Simulation summary

- bare Ru(0001) versus methylated amorphous SiO2 (a model of SiOCH), with 2.8 Si-CH3 and 1.4 OH per nm², initial uptake of (1,3-cyclohexadiene)(p-cymene)ruthenium after the inhibitor bis(dimethylamino)dimethylsilane (100 Pa; a full layer wherever it stays), precursor at 10 Pa: transition-state theory on rev-vdW-DF2//r2SCAN+rVV10 (no better than guessing on published processes) (remark: this method missed its lab check on sticking probabilities; first steps on ideal surfaces, not a film's selectivity; one patch of a glass that a learned potential made; the limits are for a further step that takes 1 s or no time; the slab may have a lower form; this approach missed its lab check on selectivity; uptake on Ru(0001) may be too high; uptake on SiOCH is rough) lower limit of the common logarithm of the Ru(0001)-to-SiOCH uptake-rate ratio at 150 °C -2.6, lower limit of the common logarithm of the Ru(0001)-to-SiOCH uptake-rate ratio at 250 °C -2.0, lower limit of the common logarithm of the Ru(0001)-to-SiOCH uptake-rate ratio at 350 °C -1.6, upper bound on log10 of the uptake-rate ratio, Ru(0001) to SiOCH, at 150 °C -1.5, upper bound on log10 of the uptake-rate ratio, Ru(0001) to SiOCH, at 250 °C -1.0, upper bound on log10 of the uptake-rate ratio, Ru(0001) to SiOCH, at 350 °C 0.9